crystal & space group & system & theory & remark & result \\
\hline
Si(100)-(2×1) with coadsorbed OH and H (one pair per dimer, all OH along one edge of the dimer row) & - & band of the bend of OH bonded to Si (2 modes per cell) at the reacting site before the step O-H* + MoO2Cl2 → O-MoO2Cl* + HCl, 1.2 nm² cell & DFT-PBEsol & - & intensity-weighted harmonic frequency ΣI_iω_i/ΣI_i 867 cm⁻¹ \\
alpha-quartz SiO$_{2}$ & P3$_{2}$21 & F at the O position complexed with an O monovacancy, charge 0, C1 symmetry, local vibrational mode: the only one, mainly a stretch of Si-F, in a phonon gap & DFT-r2SCAN & its lab check passed, but had no case like this; may lie within the host's longitudinal optical band & harmonic frequency 911 cm⁻¹; harmonic vibrational frequency with silicon-30 substituted for silicon-28 at a site 1.59 Å from the defect's fluorine atom 898 cm⁻¹ \\